Crystal	System	Method	Remark	¹⁷O quadrupole coupling constant (C_Q) [MHz]	EFG asymmetry parameter η
reduced-density amorphous InGaZnO₄ (ρ = 4.75 g cm⁻³)	O atom (bonded to 1 In, 1 Ga and 1 Zn; 3.89 Å from the defect) at an O vacancy holding two H (charge 0; as two H on metals; the missing O was bonded to 1 In and 3 Zn; nearest metals Zn at 1.9 Å, In at 2.0 Å, Zn at 2.1 Å, Zn at 2.9 Å and Zn at 3.1 Å)	r2SCAN meta-GGA	such values missed their lab check; a learned potential made the glass	4.10	0.30